Relaxed structures from a DFT study of interstitial H near the interface of SiO2 on GaN(1-100)

They can include metastable forms and reference structures, such as a clean host or a free molecule. Learned potentials proposed many of the starting structures, and made any amorphous part.

A periodic cell (Ga80H5N80O70Si35, charge +1), relaxed in r2SCAN:
270
Lattice="12.7344 0 0 0 10.3688 0 -0.7418 0.9081 25.2844" pbc="T T T"
N 10.901 4.706 0.398
Ga 10.91 2.73 0.586
N 4.58 4.845 0.628
Ga 10.938 7.938 0.648
Ga 1.399 8.044 0.611
N 10.856 9.891 0.636
N 1.467 10.033 0.598
Ga 1.409 2.796 0.681
N 7.721 4.616 0.695
N 1.403 4.749 0.665
Ga 7.743 8.019 0.693
Ga 4.597 2.886 0.8
Ga 4.556 8.066 0.808
N 4.625 10.019 0.826
Ga 7.737 2.702 0.943
N 7.701 9.988 0.9
Ga 12.524 0.239 1.493
Ga 9.345 5.365 1.543
Ga 12.489 5.424 1.466
N 12.514 2.19 1.568
Ga 2.973 5.481 1.595
N 9.349 7.313 1.623
N 12.552 7.377 1.584
Ga 9.351 0.213 1.72
Ga 2.989 0.284 1.693
N 2.985 2.235 1.681
N 9.412 2.158 1.72
Ga 6.175 5.429 1.655
N 2.926 7.423 1.675
N 6.165 7.372 1.686
Ga 6.151 0.27 1.837
N 6.116 2.21 1.831
N 12.507 4.786 3.344
Ga 12.513 2.823 3.41
N 2.973 4.811 3.434
N 9.351 4.774 3.414
Ga 12.534 8.008 3.422
N 12.529 9.972 3.371
Ga 9.376 2.822 3.517
Ga 2.969 2.855 3.501
N 6.155 4.802 3.494
Ga 2.943 8.026 3.503
Ga 6.161 8.001 3.524
Ga 9.354 7.972 3.463
N 9.354 9.929 3.523
N 2.968 9.983 3.5
Ga 6.151 2.853 3.606
N 6.15 9.95 3.611
Ga 1.353 5.429 4.335
Ga 10.949 5.42 4.341
Ga 1.354 0.25 4.369
Ga 10.965 0.223 4.378
N 1.358 2.206 4.378
N 7.778 2.187 4.446
N 10.965 2.18 4.409
Ga 4.548 5.444 4.399
Ga 7.771 5.423 4.387
N 1.357 7.38 4.413
N 4.542 7.389 4.427
N 7.766 7.367 4.42
N 10.96 7.369 4.388
Ga 4.541 0.248 4.459
Ga 7.772 0.228 4.451
N 4.538 2.203 4.458
Ga 1.363 2.835 6.215
Ga 10.942 2.829 6.233
N 1.364 4.791 6.19
N 4.556 4.796 6.24
N 7.761 4.785 6.231
N 10.938 4.785 6.197
Ga 1.37 8.018 6.248
Ga 10.956 8.009 6.23
N 1.368 9.974 6.214
N 10.951 9.962 6.224
Ga 4.551 2.842 6.272
Ga 7.766 2.831 6.267
Ga 4.544 8.019 6.267
Ga 7.758 8.011 6.255
N 4.543 9.969 6.279
N 7.758 9.962 6.278
Ga 2.948 5.433 7.135
Ga 6.163 5.428 7.144
Ga 9.357 5.421 7.144
Ga 12.519 5.426 7.14
N 2.948 2.196 7.151
N 6.162 2.196 7.165
N 9.357 2.192 7.182
N 12.52 2.191 7.157
N -0.199 7.378 7.206
N 2.95 7.386 7.208
N 6.148 7.378 7.17
N 9.366 7.373 7.156
Ga -0.206 10.605 7.155
Ga 2.945 10.61 7.165
Ga 6.149 10.608 7.162
Ga 9.363 10.605 7.153
Ga -0.223 2.835 8.978
Ga 2.956 2.837 8.969
Ga 6.161 2.841 8.989
Ga 9.341 2.834 9.015
N -0.22 4.792 8.989
N 2.949 4.795 8.974
N 6.164 4.794 8.99
N 9.351 4.784 8.992
Ga 6.138 8.019 9.003
Ga 9.368 8.018 8.98
N -0.206 9.964 8.994
N 2.949 9.971 9.002
N 6.141 9.967 8.991
N 9.35 9.972 8.992
Ga -0.182 8.017 9.053
Ga 2.951 8.026 9.059
N 1.366 2.176 9.871
N 4.563 2.187 9.872
N 10.932 2.2 9.941
Ga 4.552 5.442 9.87
Ga 7.763 5.409 9.916
Ga 10.93 5.412 9.934
Ga 1.367 5.454 9.908
N 7.763 7.362 9.863
Ga 1.372 10.58 9.945
Ga 4.546 10.596 9.911
Ga 7.735 10.626 9.873
Ga 10.944 10.611 9.901
N 7.738 2.212 9.953
N 4.546 7.393 9.986
N 10.95 7.366 9.952
N 1.394 7.4 10.094
Ga 1.375 2.868 11.643
Ga 7.764 8.042 11.639
Ga 4.547 2.849 11.665
N 1.355 4.834 11.725
N 4.555 4.808 11.679
N 4.524 9.967 11.742
N 7.717 9.985 11.683
N 10.942 9.957 11.723
Ga 7.708 2.835 11.805
Ga 10.939 2.844 11.77
N 7.777 4.78 11.785
N 10.908 4.794 11.794
Ga 4.566 8.032 11.843
Ga 10.955 8.013 11.76
N 1.371 9.934 11.783
Ga 1.405 8.013 12.021
N 2.949 2.232 12.535
N -0.171 2.15 12.628
N 9.333 2.151 12.642
Ga 6.139 5.392 12.636
N 6.247 7.346 12.617
Ga 9.323 10.588 12.587
N 6.09 2.156 12.737
Ga -0.218 5.368 12.744
Ga 2.979 5.415 12.657
N 9.324 7.416 12.659
Ga -0.22 10.546 12.706
Ga 2.953 10.62 12.732
Ga 6.127 10.557 12.673
Ga 9.336 5.434 12.753
N -0.269 7.321 12.936
N 3.093 7.372 13.118
H 9.362 2.424 13.625
Si 0.031 2.778 14.249
Si 2.896 2.872 14.175
O 2.884 4.46 14.167
O 5.996 4.451 14.186
Si 9.199 8.177 14.244
O 6.117 9.552 14.206
O 9.213 9.766 14.194
H 2.866 10.296 14.211
Si 5.76 2.879 14.329
O -0.209 4.36 14.267
Si 6.364 7.973 14.261
O -0.331 9.613 14.296
O 9.448 4.965 14.55
Si 12.117 8.062 14.531
O 1.5 2.317 14.795
O 4.286 2.377 14.837
Si 3.625 7.485 14.891
O 7.826 7.597 14.904
O 5.206 7.09 14.962
O 10.55 7.686 15.029
O 11.626 1.969 15.073
O 6.719 2.264 15.444
O 3.676 8.925 15.687
O 0.13 7.385 15.788
O 2.844 6.458 15.864
Si 9.382 4.644 16.096
H 10.123 6.752 16.397
Si 11.402 2.312 16.627
O 10.452 3.614 16.685
O 7.961 4.211 16.665
Si 7.27 2.756 16.867
O 9.765 6.061 17.036
O 8.26 1.534 17.148
O 0.08 2.709 17.273
Si 3.921 9.177 17.286
O 10.779 1.066 17.435
Si 0.16 7.639 17.396
Si 2.817 6.426 17.496
O 0.436 9.216 17.568
O 2.836 10.321 17.674
O 1.272 6.619 17.964
O 3.662 7.722 17.973
O 5.321 9.638 17.988
O 6.279 2.991 18.09
Si 9.356 1.099 18.21
O 3.438 5.102 18.175
O 11.516 7.347 18.209
Si 1.479 10.023 18.502
Si 10.183 6.611 18.688
Si 0.453 2.524 18.836
O 9.024 10.023 18.769
O 0.856 0.994 19.107
O 8.937 7.52 19.083
O 1.629 3.524 19.156
O 9.39 2.238 19.358
O 4.126 2.778 19.374
Si 3.115 4.029 19.36
Si 5.715 2.561 19.538
Si 5.636 9.853 19.593
O 11.93 2.945 19.735
O 1.839 9.004 19.674
O 6.062 1.023 19.834
Si 8.552 8.918 19.831
O 10.418 5.563 19.882
O 6.947 8.978 20.04
Si 10.6 2.381 20.434
O 4.317 9.561 20.504
O 6.352 3.43 20.75
O 3.183 4.66 20.831
Si 2.923 8.77 20.833
O 10.912 0.89 20.93
O 3.309 7.223 20.877
O 8.166 5.315 21.121
O 5.5 5.862 21.227
O 9.455 9.072 21.175
Si 9.756 5.065 21.329
O 10.109 3.495 21.49
Si 6.684 4.798 21.544
Si 3.898 5.902 21.534
O 12.075 8.971 21.774
Si 10.734 9.898 21.79
O 2.076 9.142 22.145
O 10.352 5.791 22.673
Si 0.598 9.282 22.798
O 3.484 5.819 23.104
O 0.319 10.868 23.111
O 6.714 4.68 23.161
O 10.523 10.429 23.288
O 2.633 0.894 23.84
O 8.212 11.048 23.815
O 8.277 6.602 23.921
O 5.431 11.081 23.883
Si 9.882 6.474 24.093
O 5.637 6.821 24.121
O 0.56 8.42 24.157
Si 9.746 1.038 24.28
Si 1.099 1.29 24.26
Si 6.906 5.857 24.252
O 10.096 2.603 24.351
O 0.784 2.852 24.36
Si 4.045 6.637 24.372
O 10.442 7.937 24.353
Si 6.863 1.177 24.543
Si 4.033 1.309 24.5
O 4.078 2.906 24.539
O 3.489 8.12 24.517
H 7.054 8.726 24.47
O 6.96 2.75 24.66
H 0.695 5.999 24.984

A periodic cell (Ga80H5N80O70Si35, net moment 1 μB), relaxed in r2SCAN:
270
Lattice="12.7344 0 0 0 10.3688 0 -0.7418 0.9081 25.2844" pbc="T T T"
N 10.899 4.712 0.412
Ga 10.911 2.739 0.594
N 4.578 4.847 0.63
Ga 1.397 8.051 0.606
N 1.468 10.042 0.599
Ga 1.41 2.803 0.687
N 7.718 4.617 0.697
N 1.401 4.755 0.669
Ga 10.937 7.945 0.653
Ga 7.744 8.023 0.694
N 10.856 9.899 0.651
Ga 4.599 2.89 0.804
Ga 4.555 8.067 0.805
N 4.628 10.021 0.828
Ga 7.738 2.706 0.947
N 7.704 9.992 0.904
Ga 12.526 0.245 1.498
Ga 9.343 5.37 1.544
Ga 12.486 5.431 1.47
N 12.517 2.195 1.574
Ga 2.973 5.487 1.596
N 9.347 7.318 1.627
N 12.554 7.383 1.588
Ga 9.352 0.218 1.727
Ga 2.991 0.288 1.693
N 2.987 2.239 1.685
N 9.411 2.163 1.727
Ga 6.175 5.432 1.654
N 2.924 7.428 1.673
N 6.165 7.376 1.685
Ga 6.154 0.273 1.839
N 6.117 2.212 1.834
N 12.509 4.79 3.348
Ga 12.515 2.828 3.415
N 2.975 4.814 3.435
N 9.352 4.779 3.417
Ga 12.536 8.012 3.424
N 12.532 9.976 3.375
Ga 9.377 2.827 3.522
Ga 2.971 2.859 3.504
N 6.157 4.806 3.494
Ga 2.945 8.03 3.503
Ga 6.163 8.003 3.524
Ga 9.355 7.975 3.466
N 9.355 9.932 3.527
N 2.97 9.986 3.5
Ga 6.154 2.857 3.609
N 6.153 9.952 3.612
Ga 1.355 5.432 4.339
Ga 10.95 5.423 4.346
Ga 10.968 0.226 4.381
Ga 1.356 0.253 4.372
N 1.361 2.209 4.379
N 7.78 2.19 4.448
N 10.967 2.183 4.411
Ga 4.551 5.446 4.402
Ga 7.773 5.425 4.391
N 1.359 7.383 4.413
N 4.544 7.391 4.424
N 7.767 7.369 4.421
N 10.962 7.372 4.388
Ga 7.774 0.231 4.455
Ga 4.544 0.251 4.459
N 4.541 2.205 4.459
Ga 1.365 2.837 6.218
Ga 10.945 2.831 6.237
N 1.366 4.793 6.191
N 4.562 4.797 6.239
N 7.765 4.786 6.232
N 10.94 4.787 6.198
Ga 1.373 8.019 6.25
Ga 10.959 8.01 6.233
N 1.371 9.975 6.213
N 10.955 9.963 6.223
Ga 4.555 2.844 6.275
Ga 7.77 2.833 6.272
Ga 4.549 8.019 6.267
Ga 7.762 8.011 6.259
N 4.548 9.969 6.275
N 7.762 9.962 6.278
N 2.952 2.196 7.146
Ga 2.953 5.433 7.138
Ga 12.521 5.427 7.147
N 6.165 2.196 7.165
N 9.361 2.192 7.183
N 12.523 2.191 7.156
Ga 6.168 5.428 7.151
Ga 9.36 5.421 7.153
N -0.196 7.378 7.203
N 2.955 7.385 7.2
N 6.151 7.378 7.167
N 9.369 7.373 7.156
Ga -0.203 10.605 7.158
Ga 2.95 10.61 7.163
Ga 6.153 10.607 7.163
Ga 9.367 10.605 7.158
Ga -0.222 2.833 8.983
Ga 2.961 2.835 8.969
Ga 6.168 2.838 8.994
Ga 9.346 2.832 9.022
N -0.219 4.79 8.99
N 2.955 4.792 8.97
N 6.172 4.791 8.991
N 9.356 4.782 8.996
Ga 6.145 8.014 9.006
Ga 9.374 8.014 8.987
N -0.202 9.963 8.99
N 2.957 9.968 8.991
N 6.147 9.964 8.985
N 9.356 9.969 8.99
Ga -0.178 8.014 9.056
Ga 2.957 8.023 9.056
N 1.371 2.174 9.862
N 4.566 2.182 9.865
N 10.936 2.197 9.943
Ga 4.559 5.437 9.875
Ga 7.771 5.403 9.935
Ga 1.371 5.451 9.909
N 7.767 7.356 9.858
N 10.956 7.363 9.949
Ga 1.381 10.578 9.937
Ga 4.552 10.591 9.909
Ga 7.74 10.621 9.875
Ga 10.949 10.606 9.91
N 7.743 2.208 9.952
Ga 10.932 5.409 9.951
N 4.551 7.387 9.979
N 1.403 7.396 10.078
Ga 1.377 2.864 11.64
Ga 7.777 8.029 11.644
Ga 4.552 2.841 11.664
N 1.362 4.827 11.718
N 4.561 4.798 11.678
N 10.951 9.948 11.725
N 4.532 9.955 11.729
N 7.724 9.974 11.673
Ga 7.715 2.829 11.815
Ga 10.942 2.844 11.781
N 7.788 4.771 11.795
N 10.908 4.791 11.803
Ga 4.573 8.02 11.844
Ga 10.959 7.999 11.772
N 1.387 9.929 11.761
Ga 1.415 8.008 12.013
N 2.951 2.221 12.523
N -0.163 2.141 12.617
N 9.339 2.142 12.646
N 6.249 7.328 12.603
N 9.324 7.416 12.648
Ga 9.328 10.577 12.593
N 6.091 2.134 12.72
Ga 2.984 5.409 12.655
Ga 6.148 5.372 12.65
Ga -0.201 10.541 12.695
Ga 6.136 10.54 12.666
Ga 2.961 10.61 12.723
Ga -0.212 5.362 12.752
Ga 9.343 5.436 12.811
N -0.236 7.316 12.903
N 3.101 7.364 13.111
H 9.366 2.416 13.63
Si 2.895 2.859 14.166
O 2.884 4.446 14.158
O 5.993 4.404 14.183
O 6.102 9.529 14.19
O 9.17 9.764 14.189
H 2.884 10.274 14.198
Si 0.035 2.755 14.25
Si 5.759 2.832 14.326
O -0.192 4.337 14.258
Si 6.373 7.955 14.25
Si 9.223 8.168 14.262
O -0.226 9.609 14.272
Si 12.161 8.065 14.509
O 9.459 5.024 14.587
O 1.508 2.296 14.788
O 4.275 2.35 14.823
O 5.213 7.069 14.945
Si 3.635 7.474 14.893
O 7.83 7.572 14.875
O 10.617 7.724 14.927
O 11.648 1.919 15.062
O 6.68 2.143 15.427
O 3.692 8.911 15.689
O 0.179 7.375 15.753
O 2.858 6.441 15.857
Si 9.354 4.713 16.162
O 7.894 4.135 16.517
Si 11.362 2.295 16.604
O 10.379 3.543 16.605
H 9.092 8.94 16.695
Si 7.264 2.699 16.823
O 8.239 1.477 17.158
O 9.603 5.886 17.246
O 0.029 2.722 17.272
Si 3.906 9.166 17.294
O 10.77 1.037 17.427
Si 0.107 7.59 17.372
Si 2.794 6.416 17.49
O 0.411 9.17 17.561
O 2.807 10.3 17.665
O 1.251 6.591 17.943
O 3.639 7.712 17.977
O 5.3 9.632 18.004
O 6.279 2.951 18.061
Si 9.357 1.103 18.219
O 3.429 5.098 18.173
O 11.485 7.299 18.178
Si 1.442 9.991 18.482
Si 10.119 6.555 18.619
Si 0.432 2.506 18.821
O 9.025 10.073 18.88
O 0.811 0.965 19.073
O 1.647 3.467 19.122
O 8.95 7.541 19.138
O 9.414 2.287 19.324
O 4.149 2.799 19.396
Si 3.108 4.022 19.353
Si 5.738 2.561 19.523
Si 5.634 9.851 19.605
O 1.826 8.999 19.675
O 6.056 1.022 19.849
O 11.956 2.938 19.779
O 10.436 5.616 19.927
Si 8.552 8.91 19.875
O 6.935 8.977 20.066
Si 10.59 2.41 20.436
O 4.306 9.568 20.514
O 6.393 3.433 20.729
O 3.135 4.67 20.823
Si 2.912 8.776 20.829
O 3.305 7.232 20.9
O 10.859 0.917 20.962
O 8.166 5.35 21.153
O 5.48 5.837 21.222
Si 9.767 5.099 21.32
O 9.419 9.082 21.251
O 10.091 3.517 21.495
Si 6.693 4.801 21.535
Si 3.881 5.893 21.528
O 12.062 8.999 21.773
Si 10.71 9.914 21.805
O 2.067 9.155 22.144
O 10.356 5.787 22.701
Si 0.587 9.301 22.788
O 3.482 5.808 23.107
O 0.324 10.89 23.109
O 6.702 4.682 23.16
O 10.544 10.431 23.322
O 2.638 0.9 23.846
O 8.221 11.053 23.825
O 8.273 6.61 23.941
O 5.437 11.084 23.888
Si 9.88 6.478 24.098
O 5.634 6.826 24.127
Si 6.902 5.856 24.248
O 0.551 8.44 24.153
Si 9.754 1.045 24.291
Si 1.103 1.3 24.26
O 10.101 2.61 24.365
O 0.796 2.864 24.366
Si 4.043 6.635 24.367
O 10.44 7.939 24.369
Si 6.87 1.181 24.546
Si 4.039 1.313 24.503
O 4.085 2.909 24.545
O 3.482 8.116 24.518
H 7.051 8.735 24.47
O 6.965 2.754 24.665
H 0.692 6.002 24.987

A periodic cell (Ga80H5N80O70Si35, net moment 1 μB), relaxed in r2SCAN:
270
Lattice="12.7344 0 0 0 10.3688 0 -0.7418 0.9081 25.2844" pbc="T T T"
N 10.882 4.688 0.413
Ga 10.902 2.714 0.589
N 4.564 4.838 0.619
Ga 1.389 8.037 0.61
N 10.845 9.877 0.648
N 1.46 10.027 0.595
Ga 1.399 2.788 0.685
N 7.699 4.605 0.687
N 1.389 4.741 0.665
Ga 10.928 7.923 0.652
Ga 7.733 8.01 0.691
Ga 4.588 2.88 0.802
Ga 4.546 8.058 0.808
N 4.618 10.012 0.823
Ga 7.728 2.693 0.946
N 7.694 9.981 0.897
Ga 12.517 0.229 1.498
Ga 9.328 5.353 1.546
Ga 12.476 5.413 1.471
N 12.508 2.179 1.571
Ga 2.961 5.474 1.596
N 9.335 7.302 1.621
N 12.545 7.366 1.585
Ga 9.342 0.202 1.726
Ga 2.982 0.277 1.693
N 9.402 2.147 1.722
N 2.978 2.228 1.682
Ga 6.161 5.421 1.652
N 2.916 7.416 1.673
N 6.155 7.365 1.683
Ga 6.144 0.261 1.838
N 6.108 2.201 1.831
N 12.503 4.776 3.347
Ga 12.509 2.815 3.415
N 2.969 4.803 3.433
N 9.345 4.765 3.416
Ga 12.529 7.998 3.425
N 12.527 9.962 3.373
Ga 2.965 2.848 3.504
Ga 9.372 2.813 3.521
N 6.15 4.795 3.491
Ga 2.939 8.018 3.505
Ga 6.157 7.992 3.524
Ga 9.348 7.961 3.463
N 9.35 9.919 3.526
N 2.965 9.975 3.499
Ga 6.147 2.846 3.608
N 6.148 9.941 3.61
Ga 1.349 5.42 4.341
Ga 10.944 5.41 4.345
Ga 1.351 0.241 4.372
Ga 10.963 0.214 4.381
N 1.355 2.197 4.381
N 7.775 2.179 4.448
N 10.962 2.171 4.412
Ga 4.544 5.436 4.402
Ga 7.767 5.414 4.39
N 1.353 7.372 4.415
N 4.538 7.381 4.425
N 7.761 7.358 4.42
N 10.954 7.36 4.387
Ga 4.539 0.241 4.459
Ga 7.769 0.22 4.455
N 4.535 2.195 4.459
Ga 1.364 2.828 6.22
Ga 10.945 2.822 6.238
N 1.364 4.783 6.196
N 4.558 4.789 6.241
N 7.764 4.778 6.234
N 10.94 4.777 6.201
Ga 10.956 8 6.231
N 1.37 9.965 6.217
N 10.953 9.954 6.227
Ga 4.554 2.836 6.274
Ga 7.77 2.825 6.271
Ga 1.371 8.009 6.252
Ga 4.547 8.01 6.268
Ga 7.759 8.002 6.257
N 4.549 9.961 6.278
N 7.761 9.954 6.281
Ga 2.951 5.425 7.141
Ga 6.165 5.422 7.148
Ga 12.519 5.419 7.149
N 2.951 2.187 7.152
N 6.165 2.189 7.168
N 9.361 2.186 7.19
N 12.522 2.184 7.167
Ga 9.361 5.414 7.151
N -0.201 7.371 7.208
N 2.954 7.377 7.207
N 6.151 7.372 7.171
N 9.367 7.366 7.161
Ga -0.204 10.598 7.157
Ga 2.95 10.602 7.162
Ga 6.153 10.602 7.165
Ga 9.366 10.599 7.157
Ga -0.217 2.83 8.989
Ga 2.968 2.832 8.969
Ga 6.173 2.838 8.991
Ga 9.351 2.832 9.023
N -0.218 4.785 9.005
N 2.956 4.789 8.984
N 6.173 4.79 8.993
N 9.361 4.781 9.004
Ga 6.147 8.013 9.005
Ga 9.372 8.01 8.986
N -0.2 9.96 9.002
N 2.964 9.961 9
N 6.151 9.963 8.996
N 9.357 9.966 8.999
Ga -0.176 8.009 9.055
Ga 2.962 8.014 9.06
N 1.378 2.169 9.879
N 4.574 2.182 9.874
Ga 1.372 5.449 9.916
Ga 4.564 5.44 9.874
Ga 7.77 5.407 9.925
N 7.769 7.36 9.872
Ga 1.392 10.574 9.928
Ga 4.557 10.592 9.911
Ga 7.743 10.625 9.879
Ga 10.945 10.609 9.899
N 7.75 2.209 9.959
N 10.941 2.198 9.967
Ga 10.934 5.408 9.956
N 4.557 7.389 9.992
N 10.957 7.363 9.964
N 1.402 7.392 10.094
Ga 1.407 2.875 11.643
Ga 7.773 8.041 11.649
Ga 4.575 2.852 11.663
N 1.362 4.833 11.747
N 4.573 4.807 11.685
N 4.537 9.965 11.743
N 7.732 9.986 11.693
N 10.954 9.951 11.741
Ga 7.727 2.843 11.807
Ga 10.946 2.86 11.794
N 7.788 4.785 11.79
N 10.908 4.806 11.835
Ga 10.948 8 11.771
N 1.401 9.918 11.783
Ga 4.581 8.026 11.852
Ga 1.451 7.987 12.013
N 2.975 2.234 12.545
N -0.139 2.145 12.647
N 6.26 7.349 12.637
Ga -0.189 10.577 12.577
Ga 9.322 10.598 12.604
N 6.114 2.152 12.731
N 9.349 2.16 12.671
Ga 3.003 5.423 12.656
Ga 6.157 5.392 12.652
N 9.325 7.44 12.675
Ga 2.984 10.622 12.737
Ga 6.139 10.56 12.672
Ga -0.209 5.338 12.777
Ga 9.319 5.453 12.805
N -0.243 7.329 12.957
N 3.119 7.368 13.149
H 9.349 2.438 13.656
Si 2.954 2.884 14.181
O 6.017 4.435 14.193
O 2.911 4.469 14.17
O 6.096 9.566 14.21
O 9.263 9.79 14.218
H 2.862 10.298 14.216
Si 0.1 2.731 14.282
Si 5.809 2.86 14.329
O -0.241 4.292 14.301
Si 6.374 7.993 14.277
Si 9.217 8.191 14.274
O -0.266 9.578 14.348
O 9.279 5.16 14.607
Si 12.12 7.922 14.559
O 1.577 2.328 14.838
O 4.33 2.374 14.844
Si 3.65 7.466 14.916
O 7.83 7.664 14.933
O 5.235 7.095 14.992
O 10.585 7.731 15.012
O 11.865 1.736 15.141
H 12.243 10.209 15.062
O 6.765 2.203 15.425
O 3.673 8.913 15.697
O 0.171 7.293 15.793
O 2.883 6.435 15.897
Si 9.271 4.678 16.134
O 10.141 3.311 16.176
Si 11.244 2.24 16.554
O 7.83 4.2 16.681
Si 7.203 2.734 16.886
O 10.659 0.919 17.267
O 8.108 1.489 17.322
O 9.806 5.692 17.277
Si 3.911 9.18 17.293
O -0.33 2.926 17.422
Si 0.134 7.544 17.419
Si 2.835 6.414 17.528
O 0.451 9.134 17.501
O 2.817 10.328 17.65
O 6.106 2.947 18.037
O 1.285 6.565 17.989
O 3.634 7.74 18.003
O 5.31 9.639 17.988
Si 9.344 1.064 18.215
O 3.486 5.109 18.219
O 11.513 7.288 18.232
Si 1.437 10.017 18.434
Si 10.159 6.489 18.636
Si 0.356 2.563 18.841
O 0.713 0.996 18.879
O 1.645 3.467 18.948
O 9.054 10.04 18.896
O 8.955 7.49 19.051
O 9.619 2.3 19.224
Si 3.072 4.017 19.361
Si 5.681 2.542 19.537
O 4.087 2.778 19.507
Si 5.641 9.832 19.595
O 1.8 9.085 19.676
O 6.046 1.007 19.847
Si 8.564 8.844 19.844
O 12.087 2.907 20.044
O 10.437 5.588 19.97
O 6.945 8.943 20.027
Si 10.631 2.38 20.492
O 4.309 9.539 20.494
O 6.403 3.412 20.705
O 2.994 4.68 20.824
Si 2.896 8.78 20.815
O 3.257 7.223 20.854
O 10.791 0.861 20.977
O 8.127 5.354 21.14
O 5.399 5.772 21.19
O 9.428 8.979 21.227
Si 9.721 5.066 21.342
O 10 3.471 21.494
Si 6.653 4.786 21.523
Si 3.803 5.88 21.513
O 12.06 8.969 21.772
Si 10.686 9.849 21.815
O 2.061 9.14 22.139
O 10.327 5.736 22.715
Si 0.581 9.284 22.793
O 6.67 4.671 23.143
O 3.431 5.825 23.095
O 0.31 10.873 23.105
O 10.516 10.373 23.326
O 2.627 0.89 23.837
O 8.209 11.041 23.815
O 8.254 6.586 23.93
O 5.427 11.081 23.88
Si 9.86 6.448 24.109
O 5.612 6.806 24.1
Si 6.88 5.84 24.241
O 0.547 8.424 24.154
Si 9.744 1.015 24.29
Si 1.092 1.286 24.258
O 10.106 2.577 24.356
O 0.783 2.849 24.361
Si 4.022 6.631 24.36
O 10.427 7.908 24.365
Si 6.861 1.173 24.542
Si 4.027 1.304 24.5
O 4.072 2.9 24.538
O 3.477 8.117 24.514
H 7.032 8.716 24.467
O 6.963 2.747 24.658
H 0.68 5.988 24.983
